Calculated properties

At the r²SCAN level, a vacancy on the O sublattice (V_O) in zircon-type ZrSiO4 (in its lowest form at each charge) (remark: not checked against measurements) shows a (0/-1) charge transition level above the VBM of 5.04 eV, a linear pressure coefficient of ε(0/-1) − E_VBM of 19 meV/GPa and a shift per unit pressure of the (0/-1) trap depth measured from the conduction band edge, EC − ET of 9 meV/GPa. According to r2SCAN+rVV10, a vacancy of S beside a vacancy of S in the same plane in free-standing monolayer 1T-HfS2 (remark: a shallow level, mostly set by the cell's size; depends on the cell's size; such values missed their lab check) has a (+2/+1) charge transition level above the VBM of 1.03 eV, a (+2/+1) charge transition level below the CBM of 0.59 eV, a vacuum-aligned ε(+2/+1) of -5.68 eV, a (+1/0) charge transition level above the VBM of 1.38 eV, a (+1/0) charge transition level below the CBM of 0.24 eV and a vacuum-aligned ε(+1/0) of -5.33 eV. According to G₀W₀@r2SCAN + r2SCAN relaxation energies, a substitutional Cl impurity at the N site (Cl_N) in ScAl7N8 (space group Cm) (an ordered alloy, on the 2a site with 4 Al neighbours at a mean 1.94 Å) (remark: not converged with the cell's size; a charge may not be stable; the host's gap may be too narrow; not checked against measurements) has a (0/-1) charge transition level above the VBM of 5.65 eV. At the HSE level, a substitutional Ir impurity at the Y site (Ir_Y) in C-type yttria (on the 8a site with 6 O neighbours at a mean 2.28 Å) (remark: spin-orbit coupling matters here, and is left out; less sure for a partly filled d or f shell; a charge may not be stable; the host's gap may be too narrow) shows a (0/-1) charge transition level above the VBM of 4.52 eV, a (0/-1) charge transition level below the CBM of 1.13 eV, a (-1/-2) charge transition level above the VBM of 4.71 eV and a (-1/-2) charge transition level below the CBM of 0.94 eV. According to HSE, a substitutional S impurity at the Si site (S_Si) in 4H-silicon carbide (on the quasi-cubic site of Si, net spin 0 μB at charge 0 and 1 μB at charge -1, in a metastable form at charge 0) has a (0/-1) charge transition level above the VBM of 2.88 eV and a (0/-1) charge transition level below the CBM of 0.26 eV. At the HISS level, a Si antisite on the N site (Si_N) in β-silicon nitride (space group P63/m) (on the N site with 3 Si neighbours at a mean 1.74 Å, net spin 1 μB at charge 0 and 0 μB at charge -1, in a metastable form at charge 0) (remark: one charge is never the lowest (negative U); this method missed its lab check) shows a (0/-1) charge transition level above the VBM of 3.19 eV and a (0/-1) charge transition level below the CBM of 3.43 eV. At the r²SCAN level, an O–Ti defect pair (O_i–Ti_Ga) in beta-gallium(III) oxide (in its lowest form at each charge) (remark: not checked against measurements) shows a (+1/-1) charge transition level above the VBM of 1.53 eV, a linear pressure coefficient of ε(+1/-1) − E_VBM of 15 meV/GPa and a shift per unit pressure of the (+1/-1) trap depth measured from the conduction band edge, EC − ET of 30 meV/GPa. According to HSE, Mg in an interstitial position (Mg_i) in 2H-molybdenum diselenide (remark: a charge may not be stable; a lower state may be missing; a less sure level; may be too deep; this method missed its lab check) has a (+2/+1) charge transition level above the VBM of 0.99 eV, a (+2/+1) charge transition level below the CBM of 0.42 eV, a (+1/0) charge transition level above the VBM of 1.20 eV and a (+1/0) charge transition level below the CBM of 0.21 eV. According to HSE, Sn on Hf's site next to a vacancy of O in monoclinic HfO2 (space group P21/c) (on the O site with 3 Hf neighbours at a mean 2.08 Å, net spin 0 μB at charge +2 and 1 μB at charge +1, in a metastable form at charge +2) (remark: one charge is never the lowest (negative U)) has a (+2/+1) charge transition level above the VBM of 3.19 eV and a (+2/+1) charge transition level below the CBM of 2.53 eV. At the r2SCAN with HSE06 band edges level, a substitutional W impurity at the Al site (W_Al) in Al7BN8 (space group Cm) (an ordered alloy, on the 4b site with 4 N neighbours at a mean 1.90 Å) (remark: spin-orbit coupling matters here, and is left out; less sure for a partly filled d or f shell; the host's gap may be too narrow) shows a (+2/+1) charge transition level above the VBM of 2.70 eV, a (+2/+1) charge transition level below the CBM of 2.39 eV, a (+1/0) charge transition level above the VBM of 3.53 eV, a (+1/0) charge transition level below the CBM of 1.56 eV, a (0/-1) charge transition level above the VBM of 3.90 eV and a (0/-1) charge transition level below the CBM of 1.19 eV. According to r2SCAN+rVV10 with HSE06 band edges + a hydrogenic model with r2SCAN's band mass, a substitutional B impurity at the Sb site (B_Sb) in indium(III) antimonide-I (remark: an unsure finite-size correction; spin-orbit coupling matters here, and is left out; this method missed its lab check) has a (0/-1) charge transition level above the VBM of 0.02 eV, a (0/-1) charge transition level below the CBM of 0.34 eV, a (-1/-2) charge transition level above the VBM of 0.07 eV and a (-1/-2) charge transition level below the CBM of 0.29 eV. According to r2SCAN with HSE06 band edges, a substitutional Ti impurity at the B site (Ti_B) in c-boron nitride (remark: less sure for a partly filled d or f shell; the host's gap may be too narrow; this method missed its lab check) has a (+1/0) charge transition level above the VBM of 3.65 eV, a (+1/0) charge transition level below the CBM of 2.14 eV, a (0/-1) charge transition level above the VBM of 5.56 eV and a (0/-1) charge transition level below the CBM of 0.23 eV. According to r²SCAN, a N–N defect pair (N_O–N_O) in sapphire (aluminum oxide) (in its lowest form at each charge) (remark: not checked against measurements) has a (+1/0) charge transition level above the VBM of 1.53 eV, a linear pressure coefficient of ε(+1/0) − E_VBM of -10 meV/GPa and a shift per unit pressure of the (+1/0) trap depth measured from the conduction band edge, EC − ET of 60 meV/GPa. According to r2SCAN+rVV10, single O adatom on a freestanding 1T-SnS2 monolayer (remark: the same atoms are lower as another defect; such values missed their lab check) has a (+2/0) charge transition level above the VBM of -0.02 eV, a (+2/0) charge transition level below the CBM of 1.98 eV and a vacuum-aligned ε(+2/0) of -7.14 eV. According to HISS, W on Ga's site in wurtzite GaN (space group P63mc) (net spin 0 μB at charge +3 and 1 μB at charge +2) (remark: this method missed its lab check) has a (+3/+2) charge transition level above the VBM of 1.69 eV and a (+3/+2) charge transition level below the CBM of 2.37 eV. According to rev-vdW-DF2, the Sb adatom defect in free-standing monolayer GaS (remark: such values missed their lab check) has a (0/-1) charge transition level above the VBM of 2.33 eV, a (0/-1) charge transition level below the CBM of 0.10 eV and a vacuum-aligned ε(0/-1) of -4.12 eV. According to DD-RSH-CAM, Li in an interstitial position (Li_i) in HfZrO4 (HZO) (space group P-1) (an ordered alloy) (remark: a lower state may be missing; the carriers may be the host's own; this method missed its lab check) has a (+1/0) charge transition level above the VBM of 5.89 eV and a (+1/0) charge transition level below the CBM of 0.63 eV. According to dielectric-dependent range-separated hybrid r2SCAN, single F adatom on a freestanding 1T-SnSe2 monolayer (remark: the same atoms are lower as another defect; such values missed their lab check) has a (+1/0) charge transition level above the VBM of 1.08 eV, a (+1/0) charge transition level below the CBM of 1.28 eV, a vacuum-aligned ε(+1/0) of -5.96 eV, a (0/-1) charge transition level above the VBM of 1.39 eV, a (0/-1) charge transition level below the CBM of 0.97 eV and a vacuum-aligned ε(0/-1) of -5.66 eV. At the DD-r2SCAN level, a substitutional Y impurity at the Sn site (Y_Sn) in rutile stannic oxide (in its lowest form at each charge) (remark: not checked against measurements) shows a (+1/0) charge transition level above the VBM of 0.95 eV, a linear pressure coefficient of ε(+1/0) − E_VBM of -3 meV/GPa and a shift per unit pressure of the (+1/0) trap depth measured from the conduction band edge, EC − ET of 56 meV/GPa. According to DD-RSH-CAM, interstitial N in zinc-blende BP (space group F-43m) (remark: a lower state may be missing; this method missed its lab check) has a (+1/-1) charge transition level above the VBM of 1.15 eV and a (+1/-1) charge transition level below the CBM of 0.80 eV. According to HSE, S on O's site in wurtzite BeO (space group P63mc) (remark: a charge may not be stable; the host's gap may be too narrow) has a (+2/+1) charge transition level above the VBM of 1.51 eV, a (+2/+1) charge transition level below the CBM of 8.06 eV, a (+1/0) charge transition level above the VBM of 1.54 eV and a (+1/0) charge transition level below the CBM of 8.03 eV. At the DD-RSH-CAM level, Mn in an interstitial position (Mn_i) in wurtzite zinc(II) oxide (space group P63mc) (remark: a lower state may be missing; less sure for a partly filled d or f shell; the host's gap may be too wide; this method missed its lab check) shows a (+3/+2) charge transition level above the VBM of 0.90 eV and a (+3/+2) charge transition level below the CBM of 3.04 eV. According to HSE, Y on W's site in WO3 (space group P21/c) (remark: the host's gap is unsure) has a (-1/-3) charge transition level above the VBM of 1.56 eV and a (-1/-3) charge transition level below the CBM of 1.55 eV. According to r2SCAN+rVV10, substitutional defect Ta_Hf in an unsupported 1T-HfSe2 sheet one monolayer thick (remark: depends on the cell's size; such values missed their lab check) has a (-1/-2) charge transition level above the VBM of 1.30 eV, a (-1/-2) charge transition level below the CBM of -0.34 eV and a vacuum-aligned ε(-1/-2) of -4.60 eV. At the HSE level, NH2_S defect in free-standing single-layer 2H-WS2 (remark: such values missed their lab check) shows a (+1/0) charge transition level above the VBM of 1.09 eV, a (+1/0) charge transition level below the CBM of 1.27 eV, a vacuum-aligned ε(+1/0) of -5.02 eV, a (0/-1) charge transition level above the VBM of 2.21 eV, a (0/-1) charge transition level below the CBM of 0.15 eV and a vacuum-aligned ε(0/-1) of -3.90 eV. According to DD-RSH-CAM, a substitutional P impurity at the Al site (P_Al) in wurtzite aluminum nitride (space group P63mc) (remark: a charge may not be stable) has a (-2/-4) charge transition level above the VBM of 6.14 eV and a (-2/-4) charge transition level below the CBM of 0.25 eV. According to DD-RSH-CAM, Si on O's site in Pb2ZrTiO6 (space group R3m) (on the 9b site with 1 Ti + 1 Zr neighbours at a mean 2.05 Å) has a (+4/+2) charge transition level above the VBM of 3.13 eV, a (+4/+2) charge transition level below the CBM of 1.26 eV, a (+2/-2) charge transition level above the VBM of 3.27 eV and a (+2/-2) charge transition level below the CBM of 1.11 eV. According to r2SCAN with HSE06 band edges, a substitutional Ni impurity at the Si site (Ni_Si) in sinoite (disilicon dinitride oxide) (remark: less sure for a partly filled d or f shell; a charge may not be stable; an unsure finite-size correction; the carriers may be the host's own; the host's gap may be too narrow; this method missed its lab check) has a (-2/-3) charge transition level above the VBM of 6.49 eV and a (-2/-3) charge transition level below the CBM of 0.12 eV. At the G₀W₀@r2SCAN + r2SCAN+rVV10 relaxation energies level, a substitutional Sb impurity at the Ge site (Sb_Ge) in cristobalite-like germanium diselenide (space group I-42d) (remark: a charge may not be stable; not converged with the cell's size; not checked against measurements) shows a (+1/0) charge transition level above the VBM of 1.21 eV and a (0/-1) charge transition level above the VBM of 1.28 eV. According to r2SCAN with HSE06 band edges + a polaron self-interaction correction, a substitutional Mg impurity at the In site (Mg_In) in ZnInGaO4 (indium gallium zinc oxide) (space group R3m) (remark: may be too deep; a charge may not be stable; the host's gap may be too narrow; the carriers probably lie mostly on the host's atoms; this method missed its lab check) has a (0/-1) charge transition level above the VBM of 0.61 eV and a (0/-1) charge transition level below the CBM of 2.42 eV. At the DD-RSH-CAM level, a substitutional Sb impurity at the Ga site (Sb_Ga) in GaAl7N8 (space group Cm) (an ordered alloy) (remark: a charge may not be stable) shows a (0/-1) charge transition level above the VBM of 5.29 eV, a (0/-1) charge transition level below the CBM of 0.69 eV, a (-1/-2) charge transition level above the VBM of 5.40 eV and a (-1/-2) charge transition level below the CBM of 0.58 eV. According to r²SCAN, O interstitial in amorphous In-Ga-Zn-O (In:Ga:Zn = 5:1:6) (at a site where it rests at charge 0 as a peroxide ion, with O bonded to Ga at 1.88 Å, In at 2.37 Å, and O bonded to Zn at 2.01 Å, Zn at 2.12 Å, In at 2.36 Å) (remark: a learned potential made the glass; not checked against measurements, and a related check on crystals missed; one site in one model; includes a lasting rearrangement of the glass) has a (0/-2) charge transition level above the VBM of 0.34 eV.